When InNd₂Ge₂ (#127) is calculated with PBEsol, harmonic, the PBEsol ⟨F⟩ of Ge is 99 N/m.